We ran rev-vdW-DF2//r2SCAN+rVV10 on the removal of one surface atom as H2O(g) on hydroxylated wurtzite ZnO(0001), with 5.6 bridging OH per nm², after adsorbing 3.7 HF per nm² (1.08 nm² cell) (remark: not checked against measurements; a rebuilt layer, which a real surface needn't reach; an upper bound; the polar slab has an unscreened field) and found that its removal energy of the most easily removed site found, with surface species providing any ligands is 1.29 eV.
When the removal of one surface atom as HfCl4(g) on chlorine-modified amorphous HfO2 in which 6.7 out of 6.7 OH per nm² have been substituted by Cl (1.20 nm² cell) is calculated with rev-vdW-DF2//r2SCAN+rVV10 (remark: not checked against measurements; a rebuilt layer, which a real surface needn't reach; an upper bound; one patch of a glass that a learned potential made), the removal energy of the most easily removed site found, with surface species providing any ligands is 4.05 eV.
We ran RPBE//r2SCAN+rVV10 on the removal of one surface atom as H2O(g) on rearranged form of amorphous Al2O3 with OH, after adsorbing 0.9 HCl per nm² (1.11 nm² cell) (remark: not checked against measurements; a rebuilt layer, which a real surface needn't reach; an upper bound; one patch of a glass that a learned potential made) and found that its removal energy of the most easily removed site found, with surface species providing any ligands is 0.62 eV.
We ran HSE06//r2SCAN+rVV10 on the removal of one surface atom as SiCl2(g) on mixed H/Cl-terminated Si(100)-(2×1), made from the one-H-per-dimer-atom surface by replacing 1.7 H per nm² with Cl (1.18 nm² cell) (remark: not checked against measurements; an upper bound) and found that its removal energy of the most easily removed site found, with surface species providing any ligands is 5.42 eV.